Formula  Case  Theory  Remark  Result
underdense amorphous InGaZnO$_4$ of density 5.24 g/cm³  Zn atom (bonded to 4 O at 1.91 to 2.08 Å), defect-free, melt-quenched sample 4  r²SCAN with semicore states  such values missed their lab check; a learned potential made the glass  electric quadrupole interaction constant C_Q(⁶⁷Zn) -8.3 MHz
amorphous oxide with a metal composition of In:Ga:Zn = 1:3:2  Zn atom (bonded to 4 O; 2.52 Å from the defect) at interstitial H (charge -1; as H on metal; nearest metals Ga at 1.5 Å, Zn at 2.5 Å, In at 2.5 Å, Ga at 3.0 Å and Zn at 3.4 Å)  DFT (r2SCAN)  such values missed their lab check; a learned potential made the glass; usually not the lowest form at this charge  electric quadrupole interaction constant C_Q(⁶⁷Zn) -9.4 MHz; η$_Q$ 0.50
amorphous oxide with a metal composition of In:Ga:Zn = 1:1:4  Zn atom (bonded to 4 O; 2.76 Å from the defect) at interstitial H (charge -1; as a hydroxyl; nearest metals In at 2.5 Å, Zn at 2.7 Å, Zn at 2.7 Å, Zn at 2.7 Å and Zn at 2.7 Å)  DFT (r2SCAN)  such values missed their lab check; a learned potential made the glass; metals trap two of the electrons, and in HSE06 such forms are almost never as stable as charge +1; includes a lasting rearrangement of the glass  electric quadrupole interaction constant C_Q(⁶⁷Zn) 16.5 MHz; η$_Q$ 0.12